Computed values

Task: estimate the LDA result for SrCaZnWO₆ (Pc).
Answer: average distance from Sr to its 8 nearest neighbors 2.583 Å and average distance from Ca to its 8 nearest neighbors 2.489 Å

Q: What does PBEsol give for SrPbHfTiO₆ (Pmm2)?
A: The average distance from Sr to its 8 nearest neighbors is 2.736 Å.